rhombohedral InB4As2P3 (#160) by r²SCAN+SOC => formation energy per atom -0.1 eV/atom
cubic MoAl (#221) by DFT-LDA => formation energy per atom 0.1 eV/atom
monoclinic HfZr2BC (#15) by DFT (r2SCAN) => formation energy per atom -0.7 eV/atom
cubic Cd6ZrO8 (#225) by MACE-MPA-0 (machine-learned potential) => formation energy per atom -1.6 eV/atom
CdSb2S4 (C2/m) by PET-OMat-S+D3(BJ) (machine-learned potential) => formation energy per atom -0.5 eV/atom
tetragonal ordered Y3ZnAl0.5In1.5 (#107) by DFT-LDA (remark: doubtful: it includes the strain energy of another functional's geometry) => formation energy per atom -0.5 eV/atom
Co6Zn3Si2Ge (Cmmm) by DFT-LDA => formation energy per atom -0.4 eV/atom
monoclinic ordered TiSi0.75Ge0.25 (#8) by AM05 (remark: doubtful: it includes the strain energy of another functional's geometry) => formation energy per atom -0.8 eV/atom
monoclinic Sr2CuAgAl4Si2 (#5) by r²SCAN+D3(BJ)-ATM => formation energy per atom -0.3 eV/atom
monoclinic PdPt5Ag2 (#10) by DFT (r2SCAN) => formation energy per atom 0.0 eV/atom
hexagonal CaPt3Cu2 (#191) by DFT-LDA => formation energy per atom -0.5 eV/atom
Hf5ZrAuSn (Pmm2) by DFT (r2SCAN) => formation energy per atom -0.3 eV/atom
monoclinic PbGeSi (#12) by SOGGA (remark: doubtful: it includes the strain energy of another functional's geometry) => formation energy per atom 0.3 eV/atom
ScGaTe3 (Cmc21) by BEEF-vdW => formation energy per atom -0.8 eV/atom
orthorhombic TiNbSiGe (#25) by r²SCAN-L => formation energy per atom -0.3 eV/atom
orthorhombic ordered HgS0.25Se0.5Te0.25 (#65) by SevenNet-l3i5 (machine-learned potential) => formation energy per atom 0.0 eV/atom
monoclinic Cd2Sn2NAs3 (#5) by DFT (PBEsol) => formation energy per atom 0.0 eV/atom
trigonal LiYTe2 (#156) by hybrid DFT (HSE06) => formation energy per atom -1.5 eV/atom
KAsS2 (P-3m1) by PET-OMat-S+D3(BJ) (machine-learned potential) => formation energy per atom -0.7 eV/atom
MgCd3S4 (P-43m) by DFT (r2SCAN) => formation energy per atom -1.0 eV/atom
orthorhombic magnesium silicon arsenide (#33) by DFT (r2SCAN) => formation energy per atom -0.4 eV/atom
tetragonal MnMoAl (#129) by MACE-MPA-0 (machine-learned potential) => formation energy per atom -0.2 eV/atom
tetragonal Rh5Pt (#123) by hybrid DFT (HSE06) (remark: doubtful: it includes the strain energy of another functional's geometry) => formation energy per atom 0.0 eV/atom
Fr2K2OBr2 (I4/mmm) by DFT-LDA (remark: doubtful: it includes the strain energy of another functional's geometry) => formation energy per atom -1.7 eV/atom